DFT results

Crystal  Case  Method  Final length of the Al-O bond formed in the reaction [Å]  Final length of the H-O bond formed in the reaction [Å]
SiO2(101) (α-cristobalite, 4.9 single silanols/nm²)  reaction O-AlEt2* + H2O2 → O-AlEt(OOH)* + C2H6 (co-reactant's ligand exchange; following O-H* + AlEt3 → O-AlEt2* + C2H6; the grafted Al is bonded to one O and one OH of the surface), A_cell = 1.63 nm²  r2SCAN+rVV10  1.79  0.98